First-principles data

formula & space group & theory & result \\
\hline
trigonal Ga3N4Sc & P3m1 & DFT (r2SCAN) & mass density 5.55 g cm⁻³; signed distance to the hull of all other phases (positive above) 111 meV per atom; cohesion energy 4.89 eV atom⁻¹ \\
tetragonal AlNaTe2 & I-42d & r2SCAN+rVV10 & E_f -0.80 eV atom⁻¹ \\